DFT results

Calculations on NaMg4Sc [F-43m] with DFT-PBEsol yield an electronic density of states near the Fermi level (within about 0.2 eV) of 0.869 states/eV per atom. With PW91, we obtain for CoAuSn₈ [C222, no. 21] a volume of 24.9 Å^3/atom. With r2SCAN+rVV10, we obtain for hafnium titanate [P2₁, no. 4] a computed minimum direct band gap of 2.986 eV. With rVV10, we obtain for W₃MoS₈ [P6̄m2, no. 187] a m_e* of 0.72 m_e.